SnS2/CuInP2Se6 heterostructure (monolayer on polar monolayer), √3×√3/1×1 supercell, twist angle 30°, polar layer strained to match, its polarization pointing toward SnS2, which is on its Cu side / rev-vdW-DF2 (remark: not checked against measurements) / VB offset (positive when the SnS2 edge lies above the polar layer's): -1.208 eV / valence band edge Ev of SnS2 referenced to the vacuum level beneath the polar layer: -7.000 eV / SnS2 CB edge vs. vacuum below the polar layer: -5.449 eV
amorphous In3GaZn2O8 layer capped with amorphous HfO2, int. 2 / r2SCAN meta-GGA (remark: one small model of the interface; the same calculation in HSE06 missed its lab check) / valence band offset, VBM of amorphous In3GaZn2O8 minus VBM of amorphous HfO2: 0.07 eV / conduction band offset (CBO) of amorphous HfO2 relative to amorphous In3GaZn2O8, positive if the HfO2 CBM is higher: 3.20 eV
GeO2/Ge(001) stack, int. 2 / r2SCAN meta-GGA (remark: one small model of the interface; the same calculation in HSE06 missed its lab check) / hole barrier from Ge into amorphous GeO2 (VBM of Ge minus VBM of amorphous GeO2): 2.48 eV / CBO, CBM of a-GeO2 minus CBM of Ge: 1.20 eV
BN/Ga2Se3 heterobilayer with polar α-In2Se3-type Ga2Se3, √7×√7 on √3×√3 cells, rotated by 11°, the polar layer strained to fit, the polar layer's dipole towards BN, which lies on its fourfold side / rev-vdW-DF2 with spin-orbit coupling (remark: not checked against measurements) / VB offset (positive when the BN edge lies above the polar layer's): -1.041 eV / valence band edge Ev of BN referenced to the vacuum level beneath the polar layer: -7.248 eV / CBM of BN relative to the CBM of the polar layer: 2.764 eV / BN CB edge vs. vacuum below the polar layer: -2.570 eV
a stack of Hf0.5Zr0.5O2/SiO2 on Si(001), interface 4, the lower (001) face of Si against SiO2 / TASK (remark: one small model of the interface; the same calculation in HSE06 missed its lab check) / hole barrier from Si into amorphous SiO2 (VBM of Si minus VBM of amorphous SiO2): 3.57 eV / CBO, CBM of a-SiO2 minus CBM of Si: 3.93 eV
stack of monoclinic HfO2(001) on amorphous SiO2, int. 2 / HSE06 hybrid DFT (remark: one small model of the interface; this method missed its lab check) / valence band offset (VBM of monoclinic HfO2 less that of amorphous SiO2): 0.61 eV / conduction band offset (CBM of amorphous SiO2 less that of monoclinic HfO2): 1.18 eV
stack of SiO2 on GaN(1-100), int. 1 / HSE06 hybrid DFT (remark: one small model of the interface; this method missed its lab check) / hole barrier from GaN into amorphous SiO2 (VBM of GaN minus VBM of amorphous SiO2): 0.89 eV / conduction band edge offset between GaN and amorphous SiO2 (positive when the GaN edge is lower): 3.37 eV
HfO2/Si(001) stack, interface 1, the upper (001) face of Si against HfO2 / HISS (remark: one small model of the interface; the same calculation in HSE06 missed its lab check) / hole barrier from Si into amorphous HfO2 (VBM of Si minus VBM of amorphous HfO2): 2.49 eV / CBO, CBM of a-HfO2 minus CBM of Si: 2.46 eV
stack of amorphous SiO2 on β-Ga2O3(001), int. 2 / TASK (remark: one small model of the interface; the same calculation in HSE06 missed its lab check) / valence band offset (VBM of β-Ga2O3 less that of amorphous SiO2): -0.05 eV / conduction band offset (CBM of amorphous SiO2 less that of β-Ga2O3): 4.32 eV
SnSe2/CuInP2Se6 heterostructure (monolayer on polar monolayer), √3×√3/1×1 supercell, twist angle 30°, polar layer strained to match, its polarization pointing toward SnSe2, which is on its Cu side / HSE06 on r2SCAN+rVV10 geometries (remark: not checked against measurements) / VB offset (positive when the SnSe2 edge lies above the polar layer's): -0.280 eV / valence band edge Ev of SnSe2 referenced to the vacuum level beneath the polar layer: -6.842 eV / CBM of SnSe2 relative to the CBM of the polar layer: -0.389 eV / SnSe2 CB edge vs. vacuum below the polar layer: -5.307 eV
MoS2/CuInP2S6 heterostructure (monolayer on polar monolayer), 2×2-on-1×1 interface, polar layer strained to the common lattice, with both its dipole and its Cu side facing away from MoS2 / rev-vdW-DF2 with spin-orbit coupling (remark: not checked against measurements) / VB offset (positive when the MoS2 edge lies above the polar layer's): 0.493 eV / valence band edge Ev of MoS2 referenced to the vacuum level beneath the polar layer: -5.634 eV / CBM of MoS2 relative to the CBM of the polar layer: 0.893 eV / MoS2 CB edge vs. vacuum below the polar layer: -3.954 eV
monolayer HfS2 on a polar monolayer of CuInP2S6, √3×√3 on 1×1 cells, rotated by 30°, the polar layer strained to fit, the polar layer's dipole away from HfS2, which lies on its side without the Cu / optB86b-vdW (remark: not checked against measurements) / VB offset (positive when the HfS2 edge lies above the polar layer's): 0.059 eV / valence band edge Ev of HfS2 referenced to the vacuum level beneath the polar layer: -6.026 eV / CBM of HfS2 relative to the CBM of the polar layer: -0.174 eV / HfS2 CB edge vs. vacuum below the polar layer: -4.853 eV
a stack of Al2O3 on 4H-SiC(0001), interface 2, the C face, (000-1), of 4H-SiC against Al2O3 / HSE06 hybrid DFT (remark: one small model of the interface; this method missed its lab check) / valence band offset (VBM of 4H-SiC less that of amorphous Al2O3): 2.45 eV / conduction band offset (CBM of amorphous Al2O3 less that of 4H-SiC): -0.14 eV
stack of Al2O3 on In0.5Ga0.5As(110), interface 1, the upper (110) face of In0.5Ga0.5As against Al2O3 / HISS (remark: one small model of the interface; the alloy is an ordered stand-in; the same calculation in HSE06 missed its lab check) / hole barrier from In0.5Ga0.5As into amorphous Al2O3 (VBM of In0.5Ga0.5As minus VBM of amorphous Al2O3): 4.70 eV / conduction band edge offset between In0.5Ga0.5As and amorphous Al2O3 (positive when the In0.5Ga0.5As edge is lower): 0.97 eV
stack of monoclinic ZrO2(001) on amorphous SiO2, int. 1 / HSE06 hybrid DFT (remark: one small model of the interface; this method missed its lab check) / valence band offset (VBM of monoclinic ZrO2 less that of amorphous SiO2): 0.53 eV / conduction band offset (CBM of amorphous SiO2 less that of monoclinic ZrO2): 1.73 eV
stack of Si3N4 on the polar faces of GaN, IF1, GaN(0001) Ga-face/Si3N4 / r2SCAN meta-GGA (remark: one small model of the interface; the same calculation in HSE06 missed its lab check) / hole barrier from GaN into amorphous Si3N4 (VBM of GaN minus VBM of amorphous Si3N4): -0.59 eV / conduction band edge offset between GaN and amorphous Si3N4 (positive when the GaN edge is lower): 1.78 eV
a stack of SiO2 on Si(001) (model 4), interface 1 / r2SCAN meta-GGA (remark: one small model of the interface; the same calculation in HSE06 missed its lab check) / hole barrier from Si into amorphous SiO2 (VBM of Si minus VBM of amorphous SiO2): 2.80 eV / CBO, CBM of a-SiO2 minus CBM of Si: 2.81 eV
BN/CuBiP2Se6 heterostructure (monolayer on polar monolayer), √7×√7/1×1 supercell, twist angle 19°, polar layer strained to match, its polarization pointing away from BN, which is on its Cu-free side / optB86b-vdW (remark: not checked against measurements) / VB offset (positive when the BN edge lies above the polar layer's): -0.188 eV / valence band edge Ev of BN referenced to the vacuum level beneath the polar layer: -5.870 eV / CBM of BN relative to the CBM of the polar layer: 3.356 eV / BN CB edge vs. vacuum below the polar layer: -1.163 eV
Si(110)/SiO2/HfO2 stack on the silicon substrate, interface 4, the lower (110) face of Si against SiO2 / HISS (remark: one small model of the interface; the same calculation in HSE06 missed its lab check) / hole barrier from Si into amorphous SiO2 (VBM of Si minus VBM of amorphous SiO2): 4.08 eV / CBO, CBM of a-SiO2 minus CBM of Si: 3.06 eV
stack of Al2O3 on GaN(0001), IF1, GaN(0001) Ga-face/Al2O3 / TASK (remark: one small model of the interface; the same calculation in HSE06 missed its lab check) / hole barrier from GaN into amorphous Al2O3 (VBM of GaN minus VBM of amorphous Al2O3): 0.27 eV / conduction band edge offset between GaN and amorphous Al2O3 (positive when the GaN edge is lower): 2.74 eV
HfS2/Ga2S3 heterobilayer with polar α-In2Se3-type Ga2S3, 1×1/1×1 interface, polar sheet strained to commensurability, its P toward HfS2, contact on its CN = 4 side / optB86b-vdW (remark: not checked against measurements) / VB offset (positive when the HfS2 edge lies above the polar layer's): -0.942 eV / valence band edge Ev of HfS2 referenced to the vacuum level beneath the polar layer: -7.874 eV / CBM of HfS2 relative to the CBM of the polar layer: -1.572 eV / HfS2 CB edge vs. vacuum below the polar layer: -6.704 eV
a stack of Al2SiO5 on GaN(0001), interface 1, the Ga face, (0001), of GaN against Al2SiO5 / TASK (remark: one small model of the interface; the same calculation in HSE06 missed its lab check) / hole barrier from GaN into amorphous Al2SiO5 (VBM of GaN minus VBM of amorphous Al2SiO5): 0.62 eV / conduction band edge offset between GaN and amorphous Al2SiO5 (positive when the GaN edge is lower): 2.79 eV
monolayer H-WTe2 on a polar monolayer of α-In2Se3, 2×2 on √3×√3 cells, rotated by 30°, the polar layer strained to fit, the polar layer's dipole towards H-WTe2, which lies on its fourfold side / HSE06 on r2SCAN+rVV10 geometries (remark: not checked against measurements) / valence band offset (H-WTe2's edge minus the polar layer's): 0.607 eV / valence band edge of H-WTe2 relative to the vacuum below the polar layer: -6.429 eV / conduction band offset (H-WTe2's edge minus the polar layer's): 0.477 eV / conduction band edge of H-WTe2 relative to the vacuum below the polar layer: -4.947 eV
stack of HfO2/SiO2 on Si0.75Ge0.25(001) strained to Si, interface 1, the upper (001) face of Si0.75Ge0.25 against SiO2 / r2SCAN meta-GGA (remark: one small model of the interface; the alloy is an ordered stand-in; the same calculation in HSE06 missed its lab check) / hole barrier from Si0.75Ge0.25 into amorphous SiO2 (VBM of Si0.75Ge0.25 minus VBM of amorphous SiO2): 3.60 eV / conduction band edge offset between Si0.75Ge0.25 and amorphous SiO2 (positive when the Si0.75Ge0.25 edge is lower): 2.19 eV
stack of SiO2 on the polar faces of 4H-SiC (model 4), interface 2, the C face, (000-1), of 4H-SiC against SiO2 / HSE06 hybrid DFT (remark: one small model of the interface; this method missed its lab check) / valence band offset (VBM of 4H-SiC less that of amorphous SiO2): 2.48 eV / conduction band offset (CBM of amorphous SiO2 less that of 4H-SiC): 1.85 eV
amorphous InGaZnO4 layer capped with amorphous SiO2, int. 2 / HISS (remark: one small model of the interface; the same calculation in HSE06 missed its lab check) / valence band offset, VBM of amorphous InGaZnO4 minus VBM of amorphous SiO2: 1.32 eV / conduction band offset (CBO) of amorphous SiO2 relative to amorphous InGaZnO4, positive if the SiO2 CBM is higher: 3.67 eV
a stack of pseudomorphic Si0.5Ge0.5 on Si(001), interface 1 / HSE06 hybrid DFT (remark: this method missed its lab check) / valence band offset (VBM of Si0.5Ge0.5 less that of Si): 0.51 eV
Si3N4/Si(001) stack, int. 2 / TASK (remark: one small model of the interface; the same calculation in HSE06 missed its lab check) / hole barrier from Si into amorphous Si3N4 (VBM of Si minus VBM of amorphous Si3N4): 1.35 eV / CBO, CBM of a-Si3N4 minus CBM of Si: 2.15 eV
a stack of amorphous Y2O3 on amorphous SiO2, interface 1 / r2SCAN meta-GGA (remark: one small model of the interface; the same calculation in HSE06 missed its lab check) / valence band offset, VBM of amorphous Y2O3 minus VBM of amorphous SiO2: 1.26 eV / conduction band offset (CBO) of amorphous SiO2 relative to amorphous Y2O3, positive if the SiO2 CBM is higher: 0.92 eV
commensurately strained Al0.25Ga0.75As epilayer on GaAs(001), int. 1 / HISS (remark: the alloy is an ordered stand-in; the same calculation in HSE06 missed its lab check) / valence band offset (VBM of GaAs less that of Al0.25Ga0.75As): 0.15 eV
stack of HfO2/SiO2 on Si0.5Ge0.5(001) strained to Si, interface 1, the upper (001) face of Si0.5Ge0.5 against SiO2 / r2SCAN meta-GGA (remark: one small model of the interface; the alloy is an ordered stand-in; the same calculation in HSE06 missed its lab check) / hole barrier from Si0.5Ge0.5 into amorphous SiO2 (VBM of Si0.5Ge0.5 minus VBM of amorphous SiO2): 3.86 eV / conduction band edge offset between Si0.5Ge0.5 and amorphous SiO2 (positive when the Si0.5Ge0.5 edge is lower): 2.08 eV
stack of SiO2 on Si3N4 (model 2), int. 2 / TASK (remark: one small model of the interface; the same calculation in HSE06 missed its lab check) / valence band offset, VBM of amorphous Si3N4 minus VBM of amorphous SiO2: 2.60 eV / conduction band offset (CBO) of amorphous SiO2 relative to amorphous Si3N4, positive if the SiO2 CBM is higher: 1.39 eV